Calculated properties

Compound & Space group & Case & Method & Highest spin moment of any atom [μ_B] \\
\hline
MgV$_2$O$_5$ & Cmcm & +1.2% uniaxial strain along [001] & HSE06 & 1.030 \\